crystal  system  functional  remark  result
0.781 at.% Si-substituted Ge (Fd-3m, impurity density 3.4×10²⁰ cm⁻³)  r2SCAN cell size and shape kept as before doping, periodically spaced neutral dopants, local point group -43m  r2SCAN meta-GGA  not checked against measurements  mean NN distance dNN of Si 2.419 Å; Si off-centering distance 0.00 Å; ⟨dNN⟩ of the replaced atom in the pure host 2.458 Å
InP (F-43m) with Si on 6.25% of the P sites (1.2×10²¹ cm⁻³)  periodic array of neutral dopants, at the undoped r2SCAN+rVV10 lattice, site symmetry -43m  r2SCAN meta-GGA  not checked against measurements  mean NN distance dNN of Si 2.545 Å; Si off-centering distance 0.00 Å; ⟨dNN⟩ of the replaced atom in the pure host 2.549 Å
InAs (F-43m) with Si on 3.7% of the As sites (6.6×10²⁰ cm⁻³)  periodic array of neutral dopants, at the undoped r2SCAN+rVV10 lattice, site symmetry -43m  r2SCAN meta-GGA  not checked against measurements  mean NN distance dNN of Si 2.557 Å; Si off-centering distance 0.00 Å; ⟨dNN⟩ of the replaced atom in the pure host 2.634 Å
monoclinic β-Ga2O3 (C2/m) with 8.33% of the Ga atoms replaced by Si (3.2×10²¹ cm⁻³)  periodic array of neutral dopants, site beside 4 O, at the undoped r2SCAN lattice, site symmetry m  r2SCAN meta-GGA  not checked against measurements  mean NN distance dNN of Si 1.660 Å; distance from Si to its closest neighboring atom 1.654 Å; max. Si NN distance 1.672 Å; Si off-centering distance 0.02 Å; ⟨dNN⟩ of the replaced atom in the pure host 1.847 Å